Computed values

Calculations on NiRh2 in Immm with r²SCAN yield a mean Bader charge (Ni) of 0.19 e and a mean Bader charge (Rh) of -0.10 e.

With r²SCAN, we obtain for MnRh$_{2}$Cu in P4/mmm a mean Bader charge (Mn) of 0.85 e, a mean Bader charge (Rh) of -0.46 e and a mean Bader charge (Cu) of 0.08 e.

With r²SCAN, we obtain for CaZrIr in P4/nmm a mean Bader charge (Ca) of 1.33 e, a mean Bader charge (Zr) of 1.39 e and a mean Bader charge (Ir) of -2.72 e.

With r²SCAN+rVV10, we obtain for NaScSn$_{2}$Cl$_{8}$ in P2/m a mean Bader charge (Na) of 0.89 e, a mean Bader charge (Sc) of 2.02 e, a mean Bader charge (Sn) of 1.37 e and a mean Bader charge (Cl) of -0.71 e.

Calculations on Y$_{3}$Mg$_{3}$PtCuAu in P$\bar{6}$ with r²SCAN yield a mean Bader charge (Y) of 1.61 e, a mean Bader charge (Mg) of 1.32 e, a mean Bader charge (Pt) of -3.10 e, a mean Bader charge (Cu) of -3.05 e and a mean Bader charge (Au) of -2.64 e.

Calculations on Lu$_{3}$Ga$_{5}$ in Pnma with r²SCAN yield a mean Bader charge (Lu) of 1.50 e and a mean Bader charge (Ga) of -0.90 e.

With r²SCAN, we obtain for Ca$_{2}$RhCu in Amm2 a mean Bader charge (Ca) of 1.30 e, a mean Bader charge (Rh) of -1.66 e and a mean Bader charge (Cu) of -0.94 e.

With r²SCAN+rVV10, we obtain for Tl$_{2}$HgSiSe$_{4}$ in I$\bar{4}$2m a mean Bader charge (Tl) of 0.57 e, a mean Bader charge (Hg) of 0.44 e, a mean Bader charge (Si) of 2.17 e and a mean Bader charge (Se) of -0.94 e.

With r²SCAN, we obtain for Cd$_{2}$OS in P3m1 a mean Bader charge (Cd) of 1.06 e, a mean Bader charge (O) of -1.20 e and a mean Bader charge (S) of -0.93 e.

Calculations on CePdP in P6$_{3}$/mmc with r²SCAN yield a mean Bader charge (Ce) of 1.64 e, a mean Bader charge (Pd) of -0.59 e and a mean Bader charge (P) of -1.05 e.

Calculations on CaNi2(PO4)2 in C2/c with r²SCAN+U yield a mean Bader charge (Ca) of 1.67 e, a mean Bader charge (Ni) of 1.41 e, a mean Bader charge (P) of 3.88 e and a mean Bader charge (O) of -1.53 e.

Calculations on AgBiNiF$_{6}$ in P$\bar{3}$1c with r²SCAN+U yield a mean Bader charge (Ag) of 0.82 e, a mean Bader charge (Bi) of 2.25 e, a mean Bader charge (Ni) of 1.48 e and a mean Bader charge (F) of -0.76 e.